[r²SCAN] Ag₃(PF₆)Cl₂ (C2/m): elastic modulus c11 = 47.3 GPa, elastic modulus c12 = 25.9 GPa, elastic modulus c13 = 11.7 GPa, elastic modulus c22 = 27.7 GPa, elastic modulus c23 = 18.7 GPa, elastic modulus c33 = 28.4 GPa
[r²SCAN+U] iron(III) tantalate (FeTaO₄) (C2/m): elastic modulus c44 = 46.6 GPa, elastic modulus c55 = 49.3 GPa, elastic modulus c66 = 54.3 GPa, elastic modulus c15 = -3.1 GPa, elastic modulus c25 = -7.0 GPa, elastic modulus c35 = 4.1 GPa